Computed values

compound; symmetry; theory; volume [Å³/atom]
NiPdZn₁₀; C2/m; PBEsol; 13.3